Relaxed structures from a DFT study of the reaction N-H* + Si2Cl6 → N-Si(SiCl3)Cl2* + HCl (first ligand exchange; SiCl3 = trichlorosilyl) on TiN(111), with a full layer of NH in the places of the next N

They can include metastable forms and reference structures, such as a clean host or a free molecule. Learned potentials proposed many of the starting structures, and made any amorphous part.

A slab (Cl5H11N48O12Si2Ti48), relaxed in r2SCAN+rVV10 with the first 48 atoms held:
126
Lattice="10.3475 0 0 -5.1737 8.9612 0 0 0 30" pbc="T T F"
O 1.725 0 6
O 6.898 0 6
O -0.862 1.494 6
O 4.312 1.494 6
O 1.725 2.987 6
O 6.898 2.987 6
O -0.862 4.481 6
O 4.312 4.481 6
O -3.449 5.974 6
O 1.725 5.974 6
O -0.862 7.468 6
O 4.312 7.468 6
Ti 3.449 0 6.95
Ti 8.623 0 6.95
Ti 0.862 1.494 6.95
Ti 6.036 1.494 6.95
Ti -1.725 2.987 6.95
Ti 3.449 2.987 6.95
Ti 0.862 4.481 6.95
Ti 6.036 4.481 6.95
Ti -1.725 5.974 6.95
Ti 3.449 5.974 6.95
Ti -4.312 7.468 6.95
Ti 0.862 7.468 6.95
N 0 0 8.17
N 5.174 0 8.17
N 2.587 1.494 8.17
N 7.761 1.494 8.17
N 0 2.987 8.17
N 5.174 2.987 8.17
N -2.587 4.481 8.17
N 2.587 4.481 8.17
N 0 5.974 8.17
N 5.174 5.974 8.17
N -2.587 7.468 8.17
N 2.587 7.468 8.17
Ti 1.725 0 9.389
Ti 6.898 0 9.389
Ti -0.862 1.494 9.389
Ti 4.312 1.494 9.389
Ti 1.725 2.987 9.389
Ti 6.898 2.987 9.389
Ti -0.862 4.481 9.389
Ti 4.312 4.481 9.389
Ti -3.449 5.974 9.389
Ti 1.725 5.974 9.389
Ti -0.862 7.468 9.389
Ti 4.312 7.468 9.389
N 3.453 0.001 10.611
N 0.861 1.491 10.609
N 6.035 1.494 10.612
N 3.448 2.99 10.61
N 8.622 2.985 10.609
N 0.863 4.48 10.612
N 6.033 4.483 10.608
N -1.721 5.975 10.608
N 3.447 5.978 10.615
N -4.31 7.468 10.611
N 0.866 7.468 10.614
N 3.448 8.958 10.613
Ti 5.18 0.001 11.84
Ti 2.586 1.495 11.823
Ti 7.759 1.487 11.837
Ti 0 2.982 11.827
Ti 5.171 2.992 11.828
Ti -2.587 4.483 11.817
Ti 2.585 4.487 11.84
Ti 0.005 5.976 11.838
Ti 5.17 5.979 11.837
Ti -2.581 7.468 11.827
Ti 5.172 8.959 11.837
Ti 2.588 7.471 11.854
N 1.726 0 13.044
N 4.311 1.495 13.045
N 1.725 2.987 13.046
N 6.896 2.986 13.038
N -0.863 4.48 13.04
N -3.448 5.974 13.041
N 9.484 1.486 13.051
N 4.306 4.487 13.055
N 1.729 5.98 13.066
N -0.856 7.468 13.053
N 4.305 7.468 13.067
N 1.729 8.957 13.07
Ti 8.632 0.014 14.309
Ti 0.863 1.502 14.282
Ti 6.038 1.486 14.285
Ti -1.718 2.996 14.261
Ti 3.455 2.983 14.286
Ti 0.865 4.485 14.279
Ti 6.039 4.473 14.275
Ti -1.732 5.976 14.279
Ti 3.457 5.962 14.311
Ti 0.851 7.466 14.304
Ti 6.03 7.47 14.276
Ti -1.731 8.957 14.278
N 0.011 0.012 15.349
N 7.755 1.504 15.34
N -0.002 2.992 15.346
N 5.179 2.984 15.346
N 7.761 4.476 15.345
N -0.018 5.967 15.333
N 5.189 5.961 15.331
N -2.593 7.466 15.349
N -0.01 8.958 15.345
N 2.589 1.491 15.351
N 2.588 4.469 15.351
N 2.592 7.474 15.516
H 7.833 1.698 16.331
H -0.029 5.93 16.346
H 5.239 5.956 16.344
H 0.078 0.001 16.362
H 5.076 0.061 16.354
H 2.583 1.49 16.366
H -0.011 2.993 16.361
H 5.191 2.978 16.361
H 2.551 4.44 16.365
H 7.765 4.468 16.36
H -2.6 7.465 16.364
Si 2.606 7.539 17.182
Cl 1.507 6.036 18.146
Cl 4.478 7.315 18.123
Cl 5.313 1.219 18.469
Si 7.187 0.368 18.641
Cl 8.538 1.934 18.58
Cl 2.1 8.604 20.547

A slab (Cl5H11N48O12Si2Ti48), relaxed in r2SCAN+rVV10 with the first 48 atoms held:
126
Lattice="10.3475 0 0 -5.1737 8.9612 0 0 0 30" pbc="T T F"
O 1.725 0 6
O 6.898 0 6
O -0.862 1.494 6
O 4.311 1.494 6
O 1.725 2.987 6
O 6.898 2.987 6
O -0.862 4.481 6
O 4.311 4.481 6
O -3.449 5.974 6
O 1.725 5.974 6
O -0.862 7.468 6
O 4.312 7.468 6
Ti 3.449 0 6.95
Ti 8.623 0 6.95
Ti 0.862 1.494 6.95
Ti 6.036 1.494 6.95
Ti -1.725 2.987 6.95
Ti 3.449 2.987 6.95
Ti 0.862 4.481 6.95
Ti 6.036 4.481 6.95
Ti -1.725 5.974 6.95
Ti 3.449 5.974 6.95
Ti -4.311 7.468 6.95
Ti 0.862 7.468 6.95
N 0 0 8.169
N 5.174 0 8.169
N 2.587 1.494 8.169
N 7.761 1.494 8.169
N 0 2.987 8.169
N 5.174 2.987 8.169
N -2.587 4.481 8.169
N 2.587 4.481 8.169
N 0 5.974 8.169
N 5.174 5.974 8.169
N -2.587 7.468 8.169
N 2.587 7.468 8.169
Ti 1.725 0 9.389
Ti 6.898 0 9.389
Ti -0.862 1.494 9.389
Ti 4.311 1.494 9.389
Ti 1.725 2.987 9.389
Ti 6.898 2.987 9.389
Ti -0.862 4.481 9.389
Ti 4.311 4.481 9.389
Ti -3.449 5.974 9.389
Ti 1.725 5.974 9.389
Ti -0.862 7.468 9.389
Ti 4.312 7.468 9.389
N 3.455 0.001 10.611
N 0.869 1.499 10.609
N 6.03 1.498 10.612
N 3.447 2.992 10.614
N 8.619 2.986 10.608
N 0.859 4.475 10.614
N 6.025 4.484 10.611
N -1.723 5.971 10.609
N 3.448 5.976 10.615
N -4.304 7.468 10.605
N 0.866 7.461 10.615
N 3.449 8.959 10.611
Ti 2.599 1.492 11.825
Ti 7.749 1.491 11.834
Ti -0.017 2.976 11.838
Ti 5.168 2.994 11.842
Ti 2.576 4.491 11.846
Ti 7.743 4.477 11.807
Ti -0.003 5.967 11.839
Ti 5.172 5.995 11.839
Ti -2.572 7.466 11.838
Ti 2.587 7.476 11.837
Ti -5.161 8.958 11.815
Ti 0.019 8.95 11.832
N 1.727 -0.001 13.042
N -0.858 1.488 13.033
N 6.902 2.985 13.048
N -0.854 4.476 13.046
N -3.447 5.969 13.042
N -0.86 7.468 13.049
N 4.306 1.508 13.053
N 1.729 2.992 13.052
N 4.303 4.491 13.063
N 1.721 5.981 13.066
N 4.303 7.456 13.057
N 1.726 8.951 13.066
Ti 8.698 0.056 14.192
Ti 3.448 0.003 14.278
Ti 0.879 1.498 14.27
Ti 6.039 1.482 14.285
Ti -1.727 2.99 14.272
Ti 6.048 4.478 14.273
Ti 3.461 5.908 14.325
Ti -1.735 5.964 14.27
Ti 0.799 7.444 14.263
Ti -4.305 7.476 14.278
Ti 3.431 3.036 14.373
Ti 0.918 4.481 14.371
N 0.011 0.01 15.329
N -0.012 2.971 15.334
N 5.194 2.977 15.348
N 2.585 4.511 15.315
N 5.19 5.978 15.347
N -2.589 7.465 15.346
N -0.01 8.96 15.34
N 2.588 1.487 15.355
N 7.766 1.451 15.363
N 7.76 4.469 15.355
N -0.03 5.97 15.36
N 2.502 7.448 15.695
H 2.368 8.471 15.861
H 10.334 0.013 16.343
H 0.003 2.956 16.347
H 2.568 1.491 16.37
H 7.816 1.593 16.368
H 5.208 3.008 16.362
H -2.573 4.481 16.37
H -0.124 5.984 16.371
H 5.282 5.976 16.358
H -2.591 7.468 16.362
H -0.027 8.95 16.355
Si 2.564 6.965 17.334
Cl 4.38 7.501 18.213
Cl 3.467 3.378 18.263
Cl 0.249 4.285 18.384
Cl 1.173 8.145 18.361
Si 2.188 4.953 18.494
Cl 2.428 5.524 20.448
